{"compound": "Mg2YSnN", "space_group": "#123", "system": "Sn(Y)^0 center, cell size N_atoms = 30", "method": "r²SCAN+SOC", "density of states within about 0.4 eV of the Fermi level [states/eV per atom]": 0.142}
{"compound": "La2Pt3Zn4In", "space_group": "P-4m2", "system": "neutral In-on-Zn antisite (site 2 of 3), 30-atom cell", "method": "r2SCAN", "density of states within about 0.4 eV of the Fermi level [states/eV per atom]": 0.535}
{"compound": "YbBi2O4I", "space_group": "#123", "method": "r²SCAN+SOC", "density of states within about 0.4 eV of the Fermi level [states/eV per atom]": 1.312}
{"compound": "Ba2TaRuO6", "space_group": "#65", "system": "F(O) center (next to 2 Ru), 1/18 substitution", "method": "HSE06", "density of states within about 0.4 eV of the Fermi level [states/eV per atom]": 0.004, "net spin moment of the cell [μB]": 2, "largest spin moment on one atom [μB]": 0.968}